Simulation summary

| formula | system | method | remark | result |
|---|---|---|---|---|
| gaseous Ir(CO)(CNMe) | name: carbonyl(methyl isocyanide)iridium | G0W0@ωB97X-D3(BJ)//ωB97X-D3(BJ) | not checked against measurements | binding energy of occupied level 13 counted down from the HOMO, degenerate levels counted once 19.1 eV; binding energy of occupied level 14 counted down from the HOMO, degenerate levels counted once 25.6 eV; binding energy of occupied level 15 counted down from the HOMO, degenerate levels counted once 30.5 eV; binding energy of occupied level 16 counted down from the HOMO, degenerate levels counted once 34.1 eV |
| gaseous iPr-fmd | name: the neutral radical of the N,N'-diisopropylformamidinato ligand | G0W0@ωB97X-D3(BJ)//ωB97X-D3(BJ) | not checked against measurements | binding energy of occupied level 13 counted down from the HOMO, degenerate levels counted once 14.5 eV; binding energy of occupied level 14 counted down from the HOMO, degenerate levels counted once 14.9 eV; binding energy of occupied level 15 counted down from the HOMO, degenerate levels counted once 15.2 eV; binding energy of occupied level 16 counted down from the HOMO, degenerate levels counted once 15.4 eV; binding energy of occupied level 17 counted down from the HOMO, degenerate levels counted once 16.6 eV; binding energy of occupied level 18 counted down from the HOMO, degenerate levels counted once 16.8 eV |
| gaseous Sb(OMe) | name: methoxoantimony | G0W0@ωB97X-D3(BJ)//ωB97X-D3(BJ) | not checked against measurements | binding energy of occupied level 13 counted down from the HOMO, degenerate levels counted once 30.4 eV |
| gaseous SiMe3(dmp) | name: (3-dimethylaminopropyl)trimethylsilane | G0W0@ωB97X-D3(BJ)//ωB97X-D3(BJ) | - | binding energy of occupied level 13 counted down from the HOMO, degenerate levels counted once 15.5 eV; binding energy of occupied level 14 counted down from the HOMO, degenerate levels counted once 16.1 eV; binding energy of occupied level 15 counted down from the HOMO, degenerate levels counted once 16.3 eV; binding energy of occupied level 16 counted down from the HOMO, degenerate levels counted once 18.7 eV |
| gaseous Mo(C4H6)(CO)4 | name: (butadiene)tetracarbonylmolybdenum | G0W0@ωB97X-D3(BJ)//ωB97X-D3(BJ) | not checked against measurements | binding energy of occupied level 13 counted down from the HOMO, degenerate levels counted once 15.7 eV; binding energy of occupied level 14 counted down from the HOMO, degenerate levels counted once 16.0 eV; binding energy of occupied level 15 counted down from the HOMO, degenerate levels counted once 17.3 eV; binding energy of occupied level 16 counted down from the HOMO, degenerate levels counted once 18.2 eV; binding energy of occupied level 17 counted down from the HOMO, degenerate levels counted once 18.4 eV; binding energy of occupied level 18 counted down from the HOMO, degenerate levels counted once 18.9 eV |
| gaseous Cr(CO)3 | name: tricarbonylchromium | G0W0@ωB97X-D3(BJ)//ωB97X-D3(BJ) | not checked against measurements; a ground state's spin is unsure | binding energy of occupied level 13 counted down from the HOMO, degenerate levels counted once 19.1 eV; binding energy of occupied level 14 counted down from the HOMO, degenerate levels counted once 34.2 eV; binding energy of occupied level 15 counted down from the HOMO, degenerate levels counted once 34.9 eV |
| gaseous AlMe(tBu) | name: (tert-butyl)(methyl)aluminium | G0W0@ωB97X-D3(BJ)//ωB97X-D3(BJ) | not checked against measurements | binding energy of occupied level 13 counted down from the HOMO, degenerate levels counted once 22.0 eV; binding energy of occupied level 14 counted down from the HOMO, degenerate levels counted once 22.2 eV; binding energy of occupied level 15 counted down from the HOMO, degenerate levels counted once 25.0 eV |
| gaseous GeF4(thf) | name: tetrafluoro(tetrahydrofuran)germanium | G0W0@ωB97X-D3(BJ)//ωB97X-D3(BJ) | - | binding energy of occupied level 13 counted down from the HOMO, degenerate levels counted once 16.5 eV; binding energy of occupied level 14 counted down from the HOMO, degenerate levels counted once 17.0 eV; binding energy of occupied level 15 counted down from the HOMO, degenerate levels counted once 18.3 eV; binding energy of occupied level 16 counted down from the HOMO, degenerate levels counted once 18.4 eV; binding energy of occupied level 17 counted down from the HOMO, degenerate levels counted once 20.0 eV |
| gaseous Mn(CO)5 | name: pentacarbonylmanganese | G0W0@ωB97X-D3(BJ)//ωB97X-D3(BJ) | not checked against measurements | binding energy of occupied level 13 counted down from the HOMO, degenerate levels counted once 19.0 eV; binding energy of occupied level 14 counted down from the HOMO, degenerate levels counted once 19.2 eV; binding energy of occupied level 15 counted down from the HOMO, degenerate levels counted once 19.9 eV; binding energy of occupied level 16 counted down from the HOMO, degenerate levels counted once 35.0 eV |
| gaseous SiH2(NMe2) | name: (dimethylamido)dihydridosilicon | G0W0@ωB97X-D3(BJ)//ωB97X-D3(BJ) | not checked against measurements | binding energy of occupied level 13 counted down from the HOMO, degenerate levels counted once 21.0 eV; binding energy of occupied level 14 counted down from the HOMO, degenerate levels counted once 23.4 eV; binding energy of occupied level 15 counted down from the HOMO, degenerate levels counted once 28.1 eV |
| gaseous MoCl3(OiPr) | name: trichloro(isopropoxo)molybdenum | G0W0@ωB97X-D3(BJ)//ωB97X-D3(BJ) | not checked against measurements | binding energy of occupied level 13 counted down from the HOMO, degenerate levels counted once 13.6 eV; binding energy of occupied level 14 counted down from the HOMO, degenerate levels counted once 13.7 eV; binding energy of occupied level 15 counted down from the HOMO, degenerate levels counted once 14.0 eV; binding energy of occupied level 16 counted down from the HOMO, degenerate levels counted once 14.5 eV; binding energy of occupied level 17 counted down from the HOMO, degenerate levels counted once 14.7 eV; binding energy of occupied level 18 counted down from the HOMO, degenerate levels counted once 15.8 eV |
| gaseous Ti(OiPr) | name: isopropoxotitanium | G0W0@ωB97X-D3(BJ)//ωB97X-D3(BJ) | not checked against measurements; a ground state's spin is unsure | binding energy of occupied level 13 counted down from the HOMO, degenerate levels counted once 29.5 eV |
| gaseous nBu | name: butyl radical | G0W0@ωB97X-D3(BJ)//ωB97X-D3(BJ) | not checked against measurements | binding energy of occupied level 13 counted down from the HOMO, degenerate levels counted once 25.4 eV |